Simulation summary

A two-dimensional crystal of WTiTe4 was studied in HSE, where its theoretical electronic band gap equals 0.00 eV.

Within DFT-LDA, KMnCO3F in P-6m2 (remark: not the ground state) is found to have a theoretical electronic band gap of 1.29 eV.

Within r²SCAN+D4, RbLiIBr in R3m is found to have a theoretical electronic band gap of 4.19 eV.

Cu3TaSe2Te2 in Cmm2 was studied in PBE+SOC, where its theoretical electronic band gap equals 1.06 eV.